{"compound": "amorphous indium-zinc oxide (2:1 In:Zn)", "system": "O atom (bonded to 3 In and 1 Zn; 3.46 Å from the defect) at interstitial H (charge +1; as a hydroxyl; nearest metals Zn at 2.3 Å, In at 2.6 Å, In at 2.7 Å, In at 2.7 Å and In at 2.8 Å)", "method": "r2SCAN", "remark": "such values missed their lab check; a learned potential made the glass; the structure isn't a minimum in HSE06; the sign means little, as η is near 1", "oxygen-17 quadrupolar coupling C_Q [MHz]": -1.48, "η_Q": 0.93}
{"compound": "reduced-density amorphous InGaZnO4 (ρ = 5.24 g cm⁻³)", "system": "O atom (bonded to 2 In and 1 Ga; 3.09 Å from the defect) at an O vacancy holding two H (charge 0; as two H on metals; the missing O was bonded to 1 In, 1 Ga and 1 Zn; nearest metals Ga at 1.7 Å, Zn at 2.0 Å, In at 2.6 Å, Zn at 3.0 Å and In at 3.6 Å)", "method": "HSE06 on r2SCAN geometries", "remark": "such values missed their lab check; a learned potential made the glass; includes a lasting rearrangement of the glass", "oxygen-17 quadrupolar coupling C_Q [MHz]": 5.61}
{"compound": "amorphous indium-zinc oxide (1:1 In:Zn)", "system": "O atom (neighbours In at 2.03 Å (which has 5 O), In at 2.07 Å (6 O), In at 2.14 Å (6 O); 3.11 Å from the defect) at an O vacancy with one H 4.2 Å away (charge +1; as H on metal; the missing O was bonded to 3 In and 1 Zn; the metals nearest to the vacant site are In at 2.0 Å, In at 2.3 Å, In at 2.5 Å, Zn at 2.6 Å and Zn at 2.6 Å)", "method": "HSE06 on r2SCAN geometries", "remark": "such values missed their lab check; a learned potential made the glass", "oxygen-17 quadrupolar coupling C_Q [MHz]": 5.63, "η_Q": 0.53}
{"compound": "amorphous indium-gallium oxide (1:5 In:Ga)", "system": "O atom (bonded to 3 Ga; 1.98 Å from the defect) at an O vacancy with two H 4.2 and 7.2 Å away (charge +2; as one H on metal and a hydroxyl; the missing O was bonded to 3 Ga; the metals nearest to the vacant site are Ga at 1.9 Å, Ga at 2.2 Å, Ga at 2.3 Å, Ga at 3.0 Å and Ga at 3.0 Å)", "method": "r2SCAN", "remark": "such values missed their lab check; a learned potential made the glass", "oxygen-17 quadrupolar coupling C_Q [MHz]": 5.90, "η_Q": 0.25}
{"compound": "In-Ga-Zn oxide (amorphous, 1:3:2 metal atomic ratio)", "system": "O atom (bonded to 1 In, 1 Ga and 2 Zn; 2.93 Å from the defect) at interstitial H (charge -1; as a hydroxyl; nearest metals Ga at 2.4 Å, Zn at 2.4 Å, In at 2.7 Å, Ga at 3.0 Å and Ga at 3.0 Å)", "method": "LAK on r2SCAN geometries", "remark": "such values missed their lab check; a learned potential made the glass; metals trap two of the electrons, and in HSE06 such forms are almost never as stable as charge +1", "oxygen-17 quadrupolar coupling C_Q [MHz]": 3.43}
{"compound": "amorphous In-Ga-Zn oxide (In:Ga:Zn = 1:4:1)", "system": "O atom (bonded to 1 In and 2 Ga at 1.88 to 2.08 Å), defect-free, quenched sample 7", "method": "r2SCAN", "remark": "such values missed their lab check; a learned potential made the glass", "oxygen-17 quadrupolar coupling C_Q [MHz]": 4.62, "η_Q": 0.42}
{"compound": "amorphous In2O3", "system": "O atom (bonded to 4 In at 2.10 to 2.45 Å), defect-free, quenched sample 5", "method": "HSE06 on r2SCAN geometries", "remark": "such values missed their lab check; a learned potential made the glass", "oxygen-17 quadrupolar coupling C_Q [MHz]": -3.75}
{"compound": "amorphous gallium-zinc oxide (5:1 Ga:Zn)", "system": "O atom (bonded to 2 Ga and 1 Zn; 3.45 Å from the defect) at an O vacancy (charge +2; the missing O was bonded to 3 Ga; nearest metals Ga at 1.5 Å, Ga at 2.0 Å, Ga at 2.8 Å, Ga at 3.0 Å and Ga at 3.4 Å)", "method": "LAK on r2SCAN geometries", "remark": "such values missed their lab check; a learned potential made the glass", "oxygen-17 quadrupolar coupling C_Q [MHz]": 4.78}